Computed values

compound  space group  case  theory  result
HMoTi  Cm  -3% uniaxial deformation along [001]  r2SCAN meta-GGA  DOS near E_F (about ±0.2 eV) 0.661 states/eV per atom; mean carrier speed at the Fermi energy 3.880 10⁵ m/s
Ge4SSe2Te  Pm  -  HSE06@PBE  computed E_gap 0.93 eV
BiCuPdSn  P3m1  same cell size and shape as AuCuSnBi  GGA-PBEsol  DOS near E_F (about ±0.2 eV) 0.420 states/eV per atom
Ge15Si  P3m1  biaxial ε_∥ = +1.2%, (0001) plane  GFN1-xTB (tight binding)  mean atomic volume 24.6 Å³ per atom